DFT results

Calculations on a surface Pt atom (bonded to 9 Pt, and to Cl of the adsorbate; 0.1 Å above the adsorbate-free surface's top heavy atom) beside intact adsorbed SiMe3Cl on bare Pt(111) (coverage 0.94 per nm²) with r2SCAN ΔSCF on r2SCAN+rVV10 geometries (remark: its lab check passed, but had no case like this; at best metastable, as a reacted form is lower) yield a Pt 4f7/2 binding energy (referenced to the Fermi level, calibrated to one measured line) of 70.86 eV, a Pt 4f7/2 BE shift from the substrate signal of -0.20 eV, an initial-state term of ΔE_B(Pt 4f7/2) relative to the substrate line of -0.25 eV and a Pt 4f7/2 core-level shift from the substrate line (final-state part only) of 0.05 eV.